We ran CCSD(T)//ωB97X-D3(BJ) on dissociative electron capture by PbS to give Pb + S⁻ in the gas phase (remark: not checked against measurements; an atom's spin-orbit lowering may be too small) and found that its Eth (thermochemical, 0 K) is 1.79 eV.
When the gas-phase dissociative electron attachment e⁻ + AlCpCl → AlCl + Cp⁻ is calculated with CCSD(T)//ωB97X-D3(BJ) (remark: not checked against measurements), the Eth (thermochemical, 0 K) is -0.27 eV.
When the gas-phase dissociative ionization e⁻ + MoCp2Cl → MoCp2⁺ + Cl + 2 e⁻ is calculated with PBE0-D3(BJ)//ωB97X-D3(BJ) (remark: not checked against measurements), the Eth (thermochemical, 0 K) is 9.26 eV.
When the reaction CHFCl2(g) + e⁻ → CFCl2⁺(g) + H(g) + 2e⁻ is calculated with PBE0-D3(BJ)//ωB97X-D3(BJ), the Eth (thermochemical, 0 K) is 12.16 eV.
When dissociative electron capture by ZrBr to give Zr + Br⁻ in the gas phase is calculated with B2GP-PLYP-D3(BJ)//ωB97X-D3(BJ) (remark: not checked against measurements; a ground state's spin is unsure; an atom's spin-orbit lowering may be too small), the Eth (thermochemical, 0 K) is 0.79 eV.
When the gas-phase dissociative electron attachment e⁻ + AlH2(iPr) → AlH(iPr)⁻ + H is calculated with CCSD(T)//ωB97X-D3(BJ) (remark: not checked against measurements), the Eth (thermochemical, 0 K) is 2.46 eV.
We ran r2SCAN-D4//ωB97X-D3(BJ) on the gas-phase dissociative electron attachment e⁻ + AsH2Me → AsHMe⁻ + H (remark: not checked against measurements) and found that its Eth (thermochemical, 0 K) is 2.18 eV.
We ran ωB97M-V//ωB97X-D3(BJ) on the reaction AlH2(OH2)(g) + e⁻ → AlH(OH2)(g) + H⁻(g) (remark: not checked against measurements; a structure keeps a stray imaginary mode) and found that its Eth (thermochemical, 0 K) is 1.38 eV.
When the gas-phase ion-pair formation e⁻ + AlEtCl2 → AlEtCl⁺ + Cl⁻ + e⁻ is calculated with CCSD(T)//ωB97X-D3(BJ) (remark: not checked against measurements), the Eth (thermochemical, 0 K) is 8.44 eV.
When the gas-phase ion-pair formation e⁻ + SiMe2(OMe) → SiMe(OMe)⁺ + CH3⁻ + e⁻ is calculated with PBE0-D3(BJ)//ωB97X-D3(BJ) (remark: not checked against measurements), the Eth (thermochemical, 0 K) is 10.17 eV.
When the reaction ZrF4(CO)(g) + e⁻ → ZrF4⁺(g) + CO(g) + 2e⁻ is calculated with r2SCAN-D4//ωB97X-D3(BJ) (remark: not checked against measurements), the Eth (thermochemical, 0 K) is 13.75 eV.
When the gas-phase dissociative electron attachment e⁻ + GeH2MeCl → GeHMeCl⁻ + H is calculated with B2GP-PLYP-D3(BJ)//ωB97X-D3(BJ) (remark: not checked against measurements), the Eth (thermochemical, 0 K) is 1.39 eV.